{"compound": "Ir1 Rh7", "space_group": "Fm-3m", "method": "DFT-LDA", "DOS within ~0.4 eV of EF [states/eV per atom]": 1.303}
{"compound": "As1 Ge2 La6 Te3", "space_group": "P-1", "method": "r2SCAN meta-GGA", "DOS within ~0.4 eV of EF [states/eV per atom]": 0.263}
{"compound": "SnSi3CGe3", "space_group": "Pmm2", "method": "GFN1-xTB (tight binding)", "DOS within ~0.4 eV of EF [states/eV per atom]": 0.144}
{"compound": "Al1 Mn1 Si1", "space_group": "P4/nmm", "method": "r2SCAN meta-GGA", "DOS within ~0.4 eV of EF [states/eV per atom]": 0.365, "DOS spin polarization near EF [%]": -10.37, "largest atomic spin magnetic moment [Bohr magnetons]": 1.985}
{"compound": "Hf1 Rh4 Si1 Zn2", "space_group": "P4/mmm", "system": "aluminum-for-silicon substitution, site fraction 1/4", "method": "DFT (PBEsol)", "DOS within ~0.4 eV of EF [states/eV per atom]": 0.232}
{"compound": "Co1 Zn4 Zr1", "space_group": "Pmma", "system": "neutral zinc-on-cobalt antisite, 24-atom supercell", "method": "HSE06 hybrid DFT", "DOS within ~0.4 eV of EF [states/eV per atom]": 0.354}
{"compound": "B1 Ge2 Mn6", "space_group": "P-62m", "method": "HSE06 hybrid DFT", "DOS within ~0.4 eV of EF [states/eV per atom]": 0.318, "DOS spin polarization near EF [%]": -47.83, "largest atomic spin magnetic moment [Bohr magnetons]": 3.667}
{"compound": "C1 Mg1 Ni1 Rh2", "space_group": "P4/mmm", "system": "cobalt-for-rhodium substitution, site fraction 1/12", "method": "HSE03", "DOS within ~0.4 eV of EF [states/eV per atom]": 0.204}